Simulation summary

1. Rb4TiO4 (C2/c): DFT-r2SCAN position of the hole polaron level relative to the valence band edge 1.51 eV, hole self-trapping energy 0.56 eV, STH level depth on oxygen 1.51 eV
2. Mg$_{2}$S$_{2}$Cl$_{3}$ (P-1): DFT-r2SCAN position of the hole polaron level relative to the valence band edge 1.87 eV, hole self-trapping energy 1.09 eV
3. y-Y$_{2}$Si$_{2}$O$_{7}$: DFT-r2SCAN position of the hole polaron level relative to the valence band edge 2.53 eV, hole self-trapping energy 1.05 eV
4. (N$_{2}$O)(CF$_{4}$)$_{2}$(PF$_{5}$)$_{5}$ (R3m): r2SCAN+rVV10 position of the hole polaron level relative to the valence band edge 1.88 eV, hole self-trapping energy 0.60 eV
5. Na$_{2}$Sr$_{4}$(O$_{2}$)$_{5}$ (C2/c): DFT-r2SCAN position of the hole polaron level relative to the valence band edge 2.79 eV, hole self-trapping energy 1.27 eV
6. GaNbSi$_{22}$O$_{48}$ (P1): r2SCAN+rVV10 position of the hole polaron level relative to the valence band edge 2.50 eV, hole self-trapping energy 1.16 eV
7. ScAlO$_{3}$ (Pnma): DFT-r2SCAN position of the hole polaron level relative to the valence band edge 2.37 eV, hole self-trapping energy 0.98 eV
8. Ga(OH)$_{2}$Cl (P2$_{1}$/c): r2SCAN+rVV10 position of the hole polaron level relative to the valence band edge 2.97 eV, hole self-trapping energy 1.15 eV
9. Mg$_{2}$As$_{2}$O$_{7}$ (P2$_{1}$/c): DFT-r2SCAN position of the hole polaron level relative to the valence band edge 2.42 eV, hole self-trapping energy 0.95 eV
10. SrO$_{3}$ (Aea2): DFT-r2SCAN position of the hole polaron level relative to the valence band edge 2.12 eV, hole self-trapping energy 0.87 eV
11. Zn$_{5}$O$_{4}$F$_{2}$ (Cm): DFT-r2SCAN position of the hole polaron level relative to the valence band edge 0.96 eV, hole self-trapping energy 0.26 eV
12. K$_{2}$SbAsF$_{10}$ (P1): r2SCAN+rVV10 position of the hole polaron level relative to the valence band edge 3.74 eV, hole self-trapping energy 1.63 eV
13. K$_{8}$Zn$_{4}$Ge$_{4}$O$_{15}$(O$_{2}$) (P2$_{1}$): DFT-r2SCAN position of the hole polaron level relative to the valence band edge 2.72 eV, hole self-trapping energy 1.27 eV
14. YAg$_{3}$Si$_{2}$O$_{7}$ (P6$_{3}$/m): DFT-r2SCAN position of the hole polaron level relative to the valence band edge 2.28 eV, hole self-trapping energy 1.20 eV